Calculated properties

According to a model fitted to full electron-phonon transport (PBEsol, on bands fitted to HSE06's, with spin-orbit coupling), In2TeS2 (I41md) (carriers: electrons) has a best power factor with electrons, as a mean over directions, by a model fitted to full matrix elements of 4.2 μW/(cm K²).